Simulation summary

Ca2HfZrSb2P2 (#10)
functional: DFT (r2SCAN)
mean bond length at the Sb site for 6-fold coordination: 2.920 Å
mean bond length at the P site for 6-fold coordination: 2.928 Å

Na2TeSOF4 (#8)
functional: DFT (r2SCAN)
V/N: 16.9 Å^3/atom